compound  case  functional  result
an intermediate of the gas-phase oxidative addition Ir(EtCp)(CO) + SiH2Cl2 → IrH(SiHCl2)(EtCp)(CO)  triplet, with both the old and the new bonds  ωB97X-D3(BJ)  Si-H distance (bond that the reaction breaks) 1.61 Å; Si-H Mayer bond order (bond that the reaction breaks) 0.67; Ir-Si distance (bond that the reaction forms) 2.36 Å; Ir-Si Mayer bond order (bond that the reaction forms) 0.69; Ir-H distance (bond that the reaction forms) 2.07 Å; Ir-H Mayer bond order (bond that the reaction forms) 0.18
the second transition state in the aqueous cleavage of the Si-H bond of Si(OSiH3)(SiH3)2-H (a cluster model of silicon's native oxide) by NH2O⁻  3 further explicit waters, etchant at 1 mol/L, associative path; at this point: Si-H breaks and H transfer  B3LYP-D4/C-PCM  Si-H distance (bond to the leaving group) 2.234 Å; magnitude of the imaginary frequency 402 cm-1
gas-phase reaction of IrCl(CO)3 with SiH2Cl2 giving the oxidative-addition product IrH(SiHCl2)Cl(CO)3  -  ωB97X-D3(BJ)  Si-H distance (broken bond, in the product) 2.78 Å; Si-H Mayer bond order (broken bond, in the product) 0.04; Ir-Si distance (new bond in the product) 2.34 Å; Ir-Si Mayer bond order (new bond in the product) 0.80; Ir-H distance (new bond in the product) 1.61 Å; Ir-H Mayer bond order (new bond in the product) 0.77
intermediate in the aqueous cleavage of the Si-H bond of Si-H on the dimer of a nine-atom cage cut from Si(100) and capped with H (a cluster model of silicon) by HF2⁻ with NH4⁺  3 further explicit waters, etchant at 1 mol/L, its parts already together, associative path; at this point: adduct  B3LYP-D4/C-PCM  Si-H distance (bond to the leaving group) 1.487 Å; Si-F distance (new bond) 2.017 Å; angle between the new bond and the bond to the leaving group 84 degrees